{"compound": "TlSbS3", "space_group": "Cmc21", "method": "rVV10", "minimum optical phonon frequency ω_min at the Γ point (imaginary modes negative) [cm⁻¹]": 25.28}